First-principles data

Q: What does r²SCAN give for zinc gallium oxide (Zn<sub>2</sub>Ga<sub>2</sub>O<sub>5</sub>) [R3m, rhombohedral]?
A: The bulk modulus is 184 GPa.

Task: estimate the r²SCAN result for Mn2Pt9Ag [P4/mmm].
Answer: bulk modulus 223 GPa

Q: What does r²SCAN give for ScIr2Ga2 [P4/mbm]?
A: The bulk modulus is 191 GPa.

Task: estimate the r²SCAN result for Ta3NbCr8 [P3m1].
Answer: bulk modulus 255 GPa

Task: estimate the r²SCAN result for Ba6Ga5N [R-3c].
Answer: bulk modulus 30 GPa

Q: What does r²SCAN give for calcium gold antimonide (CaAuSb) [P6<sub>3</sub>mc, hexagonal]?
A: The bulk modulus is 50 GPa.

Q: What does r²SCAN give for intermetallic Y<sub>3</sub>Ni<sub>2</sub>Al<sub>9</sub> [Immm, orthorhombic]?
A: The bulk modulus is 92 GPa.

Task: estimate the r²SCAN result for intermetallic Hf<sub>5</sub>CoRu<sub>4</sub> [P4/mmm, tetragonal].
Answer: bulk modulus 194 GPa

Q: What does r2SCAN+rVV10 give for barium magnesium selenide (Ba<sub>2</sub>MgSe<sub>3</sub>) [Pnma, orthorhombic]?
A: The bulk modulus is 41 GPa.

Task: estimate the r²SCAN result for intermetallic Y<sub>3</sub>Mn<sub>2</sub>Co<sub>7</sub> [R-3m, rhombohedral].
Answer: bulk modulus 118 GPa

Task: estimate the r²SCAN result for intermetallic Ta<sub>4</sub>NbRh [Cmmm, orthorhombic].
Answer: bulk modulus 220 GPa

Q: What does r²SCAN give for strontium magnesium fluoride (Sr<sub>4</sub>Mg<sub>6</sub>F<sub>19</sub>) [I23, cubic]?
A: The bulk modulus is 52 GPa.